{"formula": "fifth transition state in the aqueous cleavage of the Si-N bond of Si(NHSiH3)2(NH2)-NHSiH3 (a cluster model of silicon nitride) by water (helped by NH3)", "case": "3 further explicit waters, etchant at 1 mol/L, associative path; at this point: Si-N breaks", "xc": "ωB97M-V/SMD//B3LYP-D4", "Si-N Wiberg bond order (bond to the leaving group)": 0.21, "intrinsic atomic orbital charge on the central Si [e]": 1.72, "intrinsic atomic orbital charge on the leaving N [e]": -0.97}
{"formula": "fourth intermediate in the aqueous cleavage of the Si-N bond of SiF3-N(SiH3)2 (a cluster model of silicon nitride) by HF", "case": "6 further explicit waters, etchant at 1 mol/L, associative path; at this point: adduct", "xc": "ωB97M-V/SMD//B3LYP-D4", "Si-N Wiberg bond order (bond to the leaving group)": 0.40, "intrinsic atomic orbital charge on the central Si [e]": 1.95, "intrinsic atomic orbital charge on the leaving N [e]": -1.09, "Si-O Wiberg bond order (new bond)": 0.54}
{"formula": "fourth transition state in the aqueous cleavage of the Si-N bond of Si(OSiH3)2(NH2)-NHSiH3 (a cluster model of silicon oxynitride) by HF with H3PO4", "case": "3 further explicit waters, etchant at 1 mol/L, its parts already together, associative path; at this point: Si-O breaks", "xc": "ωB97M-V/SMD//B3LYP-D4", "Si-N Wiberg bond order (bond to the leaving group)": 0.47, "intrinsic atomic orbital charge on the central Si [e]": 1.87, "intrinsic atomic orbital charge on the leaving N [e]": -0.93}
{"formula": "third transition state in the aqueous cleavage of the Si-N bond of Si(NHSiH3)(NH2)2-NHSiH3 (a cluster model of silicon nitride) by HF with H3PO4", "case": "3 further explicit waters, etchant at 1 mol/L, its parts already together, associative path; at this point: 2 H transfers", "xc": "ωB97M-V/SMD//B3LYP-D4", "Si-N Wiberg bond order (bond to the leaving group)": 0.57, "intrinsic atomic orbital charge on the central Si [e]": 1.75, "intrinsic atomic orbital charge on the leaving N [e]": -1.07}
{"formula": "TS4 of Si-N bond breaking in Si(NH2)2F-N(SiH3)2 (SiN_x cluster model) by the H2PO4⁻ anion in water", "case": "3 further explicit waters, etchant at 1 mol/L, associative path; at this point: H transfer", "xc": "ωB97M-V/SMD//B3LYP-D4", "Si-N Wiberg bond order (bond to the leaving group)": 0.49, "intrinsic atomic orbital charge on the central Si [e]": 1.78, "intrinsic atomic orbital charge on the leaving N [e]": -1.20}
{"formula": "the second transition state in the aqueous cleavage of the Si-N bond of Si(CH3)(NH2)2-NHSiH3 (a cluster model of SiCN) by HF2⁻ with NH4⁺", "case": "3 further explicit waters, etchant at 1 mol/L, its parts already together, associative path; at this point: H transfer", "xc": "ωB97M-V/SMD//B3LYP-D4", "Si-N Wiberg bond order (bond to the leaving group)": 0.80, "intrinsic atomic orbital charge on the central Si [e]": 1.72, "intrinsic atomic orbital charge on the leaving N [e]": -1.17}
{"formula": "third activated complex formed as the H2F3⁻ ion breaks the Si–N bond of Si(NH2)(OH)2-N(SiH3)2 (a cluster mimicking silicon nitride) in aqueous solution", "case": "3 further explicit waters, etchant at 1 mol/L, associative path; at this point: 2 H transfers", "xc": "ωB97M-V/SMD//B3LYP-D4", "Si-N Wiberg bond order (bond to the leaving group)": 0.50, "intrinsic atomic orbital charge on the central Si [e]": 1.85, "intrinsic atomic orbital charge on the leaving N [e]": -1.22}
{"formula": "TS2 for Si–N bond cleavage in SiF3–NHSiH3 (silicon nitride cluster model) by OH⁻ in water", "case": "6 further explicit waters, etchant at 1 mol/L, associative path; at this point: Si-O forms", "xc": "ωB97M-V/SMD//B3LYP-D4", "Si-N Wiberg bond order (bond to the leaving group)": 0.67, "intrinsic atomic orbital charge on the central Si [e]": 1.94, "intrinsic atomic orbital charge on the leaving N [e]": -1.18, "Si-O Wiberg bond order (forming bond)": 0.09}
{"formula": "fourth intermediate in the aqueous cleavage of the Si-N bond of Si(CH3)(NH2)2-NHSiH3 (a cluster model of SiCN) by H2F3⁻", "case": "3 further explicit waters, etchant at 1 mol/L, associative path; at this point: adduct", "xc": "ωB97M-V/SMD//B3LYP-D4", "Si-N Wiberg bond order (bond to the leaving group)": 0.46, "intrinsic atomic orbital charge on the central Si [e]": 1.73, "intrinsic atomic orbital charge on the leaving N [e]": -0.97}
{"formula": "intermediate in the aqueous cleavage of the Si-N bond of Si(OSiH3)3-NHSiH3 (a cluster model of silicon oxynitride) by HF with HCl", "case": "3 further explicit waters, etchant at 1 mol/L, its parts already together, associative path; at this point: adduct", "xc": "ωB97M-V/SMD//B3LYP-D4", "Si-N Wiberg bond order (bond to the leaving group)": 0.44, "intrinsic atomic orbital charge on the central Si [e]": 1.88, "intrinsic atomic orbital charge on the leaving N [e]": -0.93, "Si-F Wiberg bond order (new bond)": 0.49}
{"formula": "the second intermediate in the aqueous cleavage of the Si-N bond of Si(NHSiH3)2(NH2)-NHSiH3 (a cluster model of silicon nitride) by H3PO4 with H3O⁺", "case": "3 further explicit waters, etchant at 1 mol/L, its parts already together, associative path; at this point: adduct", "xc": "ωB97M-V/SMD//B3LYP-D4", "Si-N Wiberg bond order (bond to the leaving group)": 0.41, "intrinsic atomic orbital charge on the central Si [e]": 1.74, "intrinsic atomic orbital charge on the leaving N [e]": -0.92, "Si-O Wiberg bond order (new bond)": 0.62}
{"formula": "first transition state of wet HF etching of the Si-N bond in Si(NHSiH3)2(NH2)-NH2, a silicon nitride cluster model, with HCl in the solution", "case": "3 further explicit waters, etchant at 1 mol/L, its parts already together, associative path; at this point: Si-F forms", "xc": "ωB97M-V/SMD//B3LYP-D4", "Si-N Wiberg bond order (bond to the leaving group)": 0.59, "intrinsic atomic orbital charge on the central Si [e]": 1.79, "intrinsic atomic orbital charge on the leaving N [e]": -0.79, "Si-F Wiberg bond order (forming bond)": 0.10}